Calculated properties

crystal, case, theory, remark, ligand uptake energy (negative = exothermic) [eV]
LaCl3(10-10), "reaction La* + pyridine(g) → La(py)* (py = pyridine) at a top La atom (originally bonded to 8 Cl), 1.96 nm² cell", rev-vdW-DF2//r2SCAN+rVV10, not checked against measurements, -1.20
amorphous HfO2 surface with an F coverage of 6.7 nm⁻², "reaction Hf(NMe2)2* + F* + Ga(NMe2)3(g) → Hf(NMe2)3* + GaF(NMe2)2(g) at a top Hf atom (originally bonded to 5 F and 1 O), simulation cell with a 1.19 nm² cross-section parallel to the surface", RPBE//r2SCAN+rVV10, "not checked against measurements; one patch of a glass that a learned potential made; the surface is metastable, as it has a lower form", 0.85